Simulation summary

K6Au2Si5Ge3 in Pm
functional: optB88-vdW
remark: doubtful: it includes the strain energy of another functional's geometry
formation energy: -0.22 eV/atom

Sb2SSeTe in R3m
functional: PBE+D3(BJ)
formation energy: -0.24 eV/atom

Hf3ZrSe8 in P2/m, 2D sheet, 1 monolayer
functional: PBE+D3(BJ)
formation energy: -1.23 eV/atom

Ba4BiSb in I4mm
functional: SevenNet-0 (machine-learned potential)
formation energy: -0.92 eV/atom

WS2 in P63/mmc, 2D sheet, 1 monolayer
functional: r2SCAN
remark: doubtful: it includes the strain energy of another functional's geometry
formation energy: -0.93 eV/atom

In2AlGaAs3Sb in Pm
functional: PBEsol
formation energy: -0.19 eV/atom

Sc4C3N in Pm-3m
functional: MACE-MPA-0 (machine-learned potential)
formation energy: -0.59 eV/atom

ZrN in P63/mmc
functional: MACE-MPA-0 (machine-learned potential)
formation energy: -1.69 eV/atom
experiment: ZrN (Fm-3m): formation enthalpy -87 kcal/mol (298 K)

Zr2SSe2Te in Pm
functional: vdW-DF-C09
remark: doubtful: it includes the strain energy of another functional's geometry
formation energy: -1.39 eV/atom

In2TeS in Pmn21
functional: PBE
remark: doubtful: it includes the strain energy of another functional's geometry
formation energy: -0.37 eV/atom

IrCuAl4 in I422
functional: vdW-DF-cx
remark: doubtful: it includes the strain energy of another functional's geometry
formation energy: -0.39 eV/atom

Pb6TeS2Se3 in Cm
functional: r2SCAN
formation energy: -0.59 eV/atom

AlB2 in P6/mmm
functional: r2SCAN
remark: doubtful: it includes the strain energy of another functional's geometry
formation energy: -0.04 eV/atom
experiment: formation enthalpy -16 kcal/mol (298 K)

Hf3ZrMoWN6 in R3
functional: r2SCAN
formation energy: -1.11 eV/atom

Si5GeP6, 2D sheet
functional: PBE
formation energy: -0.14 eV/atom

Pd4Se in P-421c
functional: PBEsol
formation energy: -0.17 eV/atom

TiTaNb2C4 in P4mm
functional: PBEsol
formation energy: -0.74 eV/atom

Na4SrCaV8O24 in P422
functional: r2SCAN+rVV10
remark: doubtful: it includes the strain energy of another functional's geometry
formation energy: -2.68 eV/atom

SrZrO3 in Pnma
functional: WC
remark: doubtful: it includes the strain energy of another functional's geometry
formation energy: -3.38 eV/atom
experiment: formation enthalpy -1767.3 kJ/mol, or -3.6634 eV/atom (298 K)

Cu2InAlO4 in R-3m
functional: r2SCAN
remark: doubtful: it includes the strain energy of another functional's geometry
formation energy: -1.73 eV/atom

Bi2Sb4Te9 in C2/m, 2D sheet, 1 monolayer
functional: PET-OMat-S+D3(BJ) (machine-learned potential)
formation energy: -0.08 eV/atom

PbSnTe2 in R-3m
functional: SevenNet-l3i5 (machine-learned potential)
formation energy: -0.36 eV/atom

chalcopyrite CuAlS2
functional: r2SCAN+D3(BJ)
remark: doubtful: it includes the strain energy of another functional's geometry
formation energy: -1.02 eV/atom

Nb2O5 in Pbam
functional: PBE
formation energy: -2.63 eV/atom
experiment: Nb2O5 (phase not stated): formation enthalpy -455.2 kcal/mol (298 K, combustion calorimetry)

Bi5SbTe9 in Cm
functional: PBE+D3(BJ)
formation energy: -0.21 eV/atom

Pd2GeSi in Pmn21
functional: LDA
remark: doubtful: it includes the strain energy of another functional's geometry
formation energy: -0.55 eV/atom

InGaAl2N4 in Cm
functional: SevenNet-0 (machine-learned potential)
formation energy: -0.76 eV/atom

CoFe in Pm-3m
functional: PBEsol
formation energy: -0.03 eV/atom

YZnPO in R-3m
functional: PBEsol
formation energy: -1.94 eV/atom

BaSr2Sn3O9 in P-3m1
functional: r2SCAN
remark: doubtful: it includes the strain energy of another functional's geometry
formation energy: -2.50 eV/atom

Nb4P4Se3S in C2
functional: SevenNet-0 (machine-learned potential)
formation energy: -0.78 eV/atom

SnPt2S2Te4, 2D sheet
functional: MACE-MPA-0+D3(BJ) (machine-learned potential)
formation energy: -0.20 eV/atom